[r2SCAN] TaTiSi₄ (C2/m): mean distance between the tantalum site and the 14 closest atoms = 2.846 Å